Crystal, System, Functional, Remark, Intrinsic coercive field from the path's steepest slope (forward) [MV/cm], Intrinsic coercive field from the path's steepest slope (backward) [MV/cm]
Cd-substituted wurtzite ZnO (25% cation-site substitution), "(0001) film at -1% biaxial strain, one quasi-random Zn36Cd12O48 cell, uniform polarization reversal through the layered hexagonal structure", r2SCAN+rVV10, this method missed its lab check; real films switch at far lower fields, 44.5, 42.0
polar orthorhombic (Pca21) Hf₀.₅Zr₀.₅O₂ with Sr on 3.12% of the cation sites and Ta on 6.25% of the cation sites, "stress-free, one quasi-random Zr15Hf14Ta2SrO64 cell, uniform polarization reversal with the polar and spacer layers swapping roles", DFT (PBEsol), the same calculation in r2SCAN+rVV10 missed its lab check; real films switch at far lower fields, 12.9, 12.5
polar orthorhombic (Pca21) Hf0.5Zr0.5O2 with Se on 3.12% of the anion sites, "stress-free, one quasi-random Hf16Zr16O62Se2 cell, uniform polarization reversal through the tetragonal structure", DFT (LDA), the same calculation in r2SCAN+rVV10 missed its lab check; the tetragonal structure is distorted; real films switch at far lower fields, 16.2, 15.6
"calcium- and silicon-codoped wurtzite AlN, with 16.7% and 16.7% of cation sites occupied, respectively", "(0001) film at +1% biaxial strain, one quasi-random Al32Ca8Si8N48 cell, uniform polarization reversal through the layered hexagonal structure", DFT (r2SCAN), the same calculation in r2SCAN+rVV10 missed its lab check; real films switch at far lower fields, 37.7, 39.1
"magnesium- and zirconium-codoped wurtzite AlN, with 16.7% and 16.7% of cation sites occupied, respectively", "(0001) film at +3% biaxial strain, one quasi-random Al32Mg8Zr8N48 cell, uniform polarization reversal through the layered hexagonal structure", r2SCAN+rVV10, this method missed its lab check; real films switch at far lower fields, 11.7, 10.9
"ZrO₂:(Al,H) in the polar Pca2₁ phase, 3.12% cation-site Al and 1.56% anion-site H", "stress-free, one quasi-random Zr31AlO63H cell, uniform polarization reversal with the polar and spacer layers swapping roles", DFT (r2SCAN), the same calculation in r2SCAN+rVV10 missed its lab check; real films switch at far lower fields, 9.8, 7.0
polar orthorhombic (Pca21) ZrO2 with Sr on 3.12% of the cation sites and W on 3.12% of the cation sites, "stress-free, one quasi-random Zr30SrWO64 cell, uniform polarization reversal with the polar and spacer layers swapping roles", DFT (r2SCAN), the same calculation in r2SCAN+rVV10 missed its lab check; real films switch at far lower fields, 6.8, 6.4
Pca2₁ ZrO₂ with 12.5% Ce on the cation sites, "(001) film at -2% biaxial strain, one quasi-random Zr28Ce4O64 cell, uniform polarization reversal through the tetragonal structure", DFT (PBEsol), the same calculation in r2SCAN+rVV10 missed its lab check; real films switch at far lower fields, 7.3, 7.0